DFT-PBEsol gives α-B (space group R-3m) (-2.4% biaxial strain in (10-10), no Poisson relaxation) an average nearest-neighbor distance of 1.694 Å, a shortest B–neighbor distance in the first coordination shell of 1.630 Å and a longest B bond length in the first coordination shell of 1.973 Å.
DFT-PBE predicts that Ba2HfMnO6 (space group P4/mmm) (on the lattice of Ba2TiMnO6) has an average nearest-neighbor distance of 2.114 Å and a mean distance d_avg of the 6 nearest atoms from the Hf site of 2.034 Å.
DFT (r2SCAN) gives Ti2CSi (space group Pmmn) (on the lattice of Zr2CSi) an average nearest-neighbor distance of 2.316 Å and a mean distance d_avg of the 6 nearest atoms from the Ti site of 2.562 Å.
DFT (r2SCAN) predicts that yttrium aluminum oxide (YAlO3) (space group R32) (+2% biaxial strain in (0001), no Poisson relaxation) has an average nearest-neighbor distance of 2.034 Å, a shortest Y–neighbor distance in the first coordination shell of 2.173 Å and a longest Y bond length in the first coordination shell of 2.427 Å.
rev-vdW-DF2 gives ScBN2 (space group Amm2) (fixed AlBN2 cell) an average nearest-neighbor distance of 1.506 Å and a mean distance d_avg of the 3 nearest atoms from the Sc site of 1.891 Å.
DFT-PBE predicts that GaP (space group P63mc) (on the lattice of InP) has an average nearest-neighbor distance of 2.576 Å and a mean distance d_avg of the 4 nearest atoms from the Ga site of 2.580 Å.
r2SCAN+D3(BJ) predicts that 1T'-MoTe2 (under uniaxial strain of +1% in the [010] direction, other dimensions fixed) has an average nearest-neighbor distance of 2.737 Å, a shortest Te–neighbor distance in the first coordination shell of 2.700 Å and a longest Te bond length in the first coordination shell of 2.824 Å.
DFT-PBE gives LaAl2BO6 (space group R32) (fixed LaSc2BO6 cell) an average nearest-neighbor distance of 1.735 Å and a mean distance d_avg of the 3 nearest atoms from the Al site of 1.845 Å.